First-principles data

## tetragonal ThFeAsN [P4/nmm]
r2SCAN meta-GGA results
bulk modulus: 90 GPa